Calculated properties

Task: estimate the DD-RSH-CAM result for Co incorporated on the Rh sublattice (CoRh) in KRhO<sub>2</sub> [R-3m] (1/7 substitution) (remark: doubtful: the step to a band edge, which was taken from another method's bands, may not hold here).
Answer: calculated widest band gap in the vicinity of the Fermi level 4.468 eV and calculated gap between the highest occupied and lowest unoccupied levels 4.468 eV

Q: What does LDA give for the InNiO<sub>3</sub> (001) surface [Pnma] (thickness t = 5.1 Å)?
A: The total magnetic moment per atom is 0.20 Bohr magnetons per atom.

Task: estimate the HSE12s result for the BaAg<sub>2</sub>Bi<sub>2</sub> (100) surface [P4/nmm] (thickness t = 7.4 Å).
Answer: electron work function 4.13 eV

Task: estimate the vdW-DF-cx result for Sb incorporated on the Ge sublattice (SbGe) (site 2 of 3) in Nb<sub>2</sub>W<sub>2</sub>Ge<sub>3</sub>Si<sub>5</sub> [Pmm2] (1/6 substitution).
Answer: N(E) within ~0.4 eV of E<sub>F</sub> 0.276 states/eV per atom

Task: estimate the r²SCAN result for VMo<sub>3</sub>N<sub>4</sub> [P-6m2].
Answer: N(E) within ~0.4 eV of E<sub>F</sub> 0.517 states/eV per atom and mixing energy relative to MoN and VN in the P-6m2 structure -11.09 meV/atom

Task: estimate the r²SCAN result for the (10-10) surface of HfRuGa [P-62m] (18.2 Å film).
Answer: calculated E<sub>gap</sub> 0.00 eV

Task: estimate the r²SCAN result for the Sc<sub>2</sub>AgGa<sub>2</sub> (010) surface [C2/m] (thickness t = 4.2 Å).
Answer: N(E) within ~0.2 eV of E<sub>F</sub> 1.012 states/eV per atom

Q: What does DSH+SOC give for neutral Nb on the vanadium site (Nb<sub>V</sub>) (site 2 of 4) in NbVCo<sub>2</sub>Ge<sub>2</sub> [Pm] (48-site supercell)?
A: The calculated widest band gap in the vicinity of the Fermi level is 1.177 eV and the calculated gap between the highest occupied and lowest unoccupied levels is 1.177 eV.

Task: estimate the SCAN result for the Ag<sub>2</sub>Al<sub>2</sub>SSe<sub>3</sub> (100) surface [C2] (thickness t = 10.8 Å).
Answer: ionisation energy 6.49 eV

Q: What does HISS give for S substituting for O (site 1 of 3) in YCrO4F [C2/m] (1 in 16)?
A: The calculated widest band gap in the vicinity of the Fermi level is 3.265 eV and the calculated gap between the highest occupied and lowest unoccupied levels is 3.265 eV.

Q: What does AM05 give for neutral Y on the La site (YLa) in LaYAl<sub>2</sub> [Fm-3m] (32-site supercell)?
A: The N(E) within ~0.4 eV of E<sub>F</sub> is 0.488 states/eV per atom.

Task: estimate the GGA-PBEsol result for Pt incorporated on the Pd sublattice (PtPd) in PdAu<sub>2</sub>Zn<sub>5</sub> [C2/m] (1/4 substitution).
Answer: substitutional energy -0.06 eV